| crystal | symmetry | functional | calculated band gap [eV] |
|---|---|---|---|
| Hf3SnO8 | P-4m2 | revPBE | 2.63 |